{"formula": "BeSiBiP", "sg": "Cc", "xc": "DFT-r2SCAN", "lattice thermal conductivity in its best direction at 300 K by the Boltzmann equation in r2SCAN [W/(m K)]": 35.17}
{"formula": "defect chalcopyrite zinc aluminum telluride", "xc": "HSE06 with spin-orbit coupling where it matters, at 300 K", "density-of-states mass of the holes in HSE06 [mₑ]": 0.82}
{"formula": "Mg2MnAsO6", "sg": "P1", "xc": "r2SCAN+U", "volume [Å³ per atom]": 10}
{"formula": "Sc4GeTe3", "sg": "Pm-3m", "case": "spin-orbit: if heavy", "xc": "Ziman's formula (on r2SCAN's electron-phonon coupling, with PBEsol's spin-orbit correction)", "rise of the phonon-limited resistivity with temperature at 300 K [% per K]": 0.359}